DFT results

| compound | symmetry | system | experiment | theory | remark | result |
|---|---|---|---|---|---|---|
| Mg₂Ge₃O₈ | C2/m | - | - | r²SCAN | - | formation energy -2.19 eV per atom |
| calcium tin oxide CaSn₂O₄ | Imma | neutral point defect V_Sn, under tin-rich conditions | - | r²SCAN | - | E_f 0.82 eV |
| gold aluminum selenide AuAlSe₂ | P4₂/m | - | - | r2SCAN+rVV10 | - | bulk modulus 19 GPa |
| Ba8V7O22 | C2/m | (001) surface | - | r2SCAN+U+rVV10 | - | ionization energy 1.72 eV |
| wurtzite-stannite HgCu₂SiS₄ | - | neutral point defect V_S | - | HSE06 | - | change in net magnetic moment per vacancy 0.00 μ_B |
| ditellurium pentoxide (Te₂O₅) | P2₁ | point defect P_Te | - | the study of a defect (r2SCAN, against HSE06's band edges) | - | ΔE_f of the defect at midgap under optimal growth conditions for its formation 1.54 eV |
| ordered ZnTe₀.₂Se₀.₈ | I4̄m2 | - | - | DD-r2SCANH with spin-orbit coupling | - | minimum direct energy gap less the fundamental gap with the dielectric-dependent hybrid DD-r²SCANH 0.00 eV |
| silver zinc gallium sulfide AgZnGaS₃ | I4̄2d | - | - | HSE06 | - | atomic volume 21.1 Å^3/atom |
| Ni3Si4 | C2/m | - | - | r²SCAN | - | average surface energy γ_avg of the Wulff particle 1.65 J m-2; relative area of the most exposed facet family in the Wulff construction 17 %; flatness of the equilibrium crystal habit 1; elongation of the equilibrium crystal habit 1.05; equilibrium morphology sphericity 0.96; formation energy E_f of 5 nm NPs -0.201 eV per atom |
| rock-salt barium telluride | - | - | density 5.13 g/cm³ (298 K), cohesive energy 707 kJ/mol (heats of formation) | r2SCAN+rVV10 | - | mass per unit volume 5.08 g/cm³; formation energy ΔE_cp relative to the most competing phases -314 meV/atom; crystal binding energy relative to isolated atoms 4.46 eV per atom |
| calcium chromium tantalum oxide Ca₂CrTaO₆ | P2₁/c | (001) surface plane | - | r2SCAN+U | - | ΔE_ads(CO) at a metal/metalloid cation site -0.72 eV |
| AgB3O5 | Pna21 | (211) surface | - | r²SCAN | may be polar | specific surface energy 0.89 J m-2 |
| calcium nickel oxide CaNi₄O₈ | R3̄m | (0001) surface plane | - | r²SCAN | - | specific surface energy 0.91 J m-2 |
| strontium bismuth zirconium oxide SrBiZr₇O₁₆ | P1 | - | - | r²SCAN | - | bulk modulus 171 GPa |
| silver zinc indium sulfide AgZn₃InS₅ | P1 | - | - | r2SCAN+rVV10 | - | bulk modulus 73 GPa |
| InSb₂Se | P4/mmm | - | - | r2SCAN+rVV10 | - | mass per unit volume 6.74 g/cm³; formation energy ΔE_cp relative to the most competing phases 118 meV/atom; crystal binding energy relative to isolated atoms 2.94 eV per atom; total density of states (TDOS) at E_F 0.47 per eV per atom |
| magnesium zinc sulfide Mg₂ZnS₃ | Cc | (133̄) surface plane | - | r²SCAN | - | specific surface energy 0.63 J m-2 |
| thortveitite-type scandium pyrogermanate | - | point defect Cᵢ | - | r²SCAN | with the framework broken | binding energy for single-C insertion -4.41 eV |
| rock-salt zirconium nitride | Fm3̄m | - | linear thermal expansion coefficient 7.2 10⁻⁶/K (cubic, 293 to 1273 K) | a learned potential, quasi-harmonic to first order, on a structure that the potential relaxed and DFT didn't | - | MLIP-predicted c-axis CTE at room temperature 6.1 10⁻⁶/K |
| hafnium titanium carbide HfTi₂C₂ | R3̄m | (011̄5) surface plane | - | r²SCAN | - | electron work function 3.73 eV |
| TiGeTe₄(010) | Cmc2₁ | - | - | r2SCAN+D4 | - | ionization energy 4.74 eV |
| SbSiTe₃ | R3̄ | - | - | the RPA on parting layers (on PBEsol's orbitals, with vdW-DF-cx's spacing and relaxation) | - | exfoliation energy in the random phase approximation 16.5 meV Å⁻² |
| rhodium arsenide Rh₂As | Pnma | (001) surface plane | - | PBEsol | - | electron work function 4.81 eV |
| InAsTe₃(201) | P2₁/c | - | - | r²SCAN | - | specific surface energy 0.01 J m-2 |